Simulation summary

Calculations on Ag2HfF6 in P21/c with r2SCAN meta-GGA yield a hydrostatic bulk modulus of 15.6 GPa. With r2SCAN+rVV10, we obtain for C16H34N6O4S2 in P-1 a computed minimum direct band gap of 3.32 eV. Calculations on double perovskite Sr2NdSbO6 with r2SCAN meta-GGA yield a G of 67.2 GPa, a Young's modulus E of 173 GPa, a Poisson's ratio of 0.29, a density ρ of 6.03 g/cm3, a hydrostatic bulk modulus of 136 GPa and a universal anisotropy index A^U of 0.31. Measurements on Sr2NdSbO6 (tetragonal) find a density of 6.13 g/cm³. With r2SCAN+U, we obtain for Sr2CuO2(CO3) in I4/m a nearest-neighbour bond length d(C–O) of 1.28 Å, a nearest-neighbour bond length d(Cu–O) of 1.96 Å and a nearest-neighbour bond length d(Sr–O) of 2.50 Å.